Within Boltzmann equation in PET-MAD, on a structure that the potential relaxed and DFT didn't, Sc₃Zr₂N₄ (R3̄m) (temperature: 300) (remark: without scattering by electrons; metallic, and in good metals electrons carry most of the heat; the lattice part leaves out scattering by electrons, so may be too high) is found to have a b-axis lattice thermal conductivity at room temperature (machine-learned interatomic potential, phonon BTE) of 26.61 W m⁻¹ K⁻¹ and a phonon thermal conductivity along the c axis at room temperature from the BTE with an ML potential of 10.57 W m⁻¹ K⁻¹.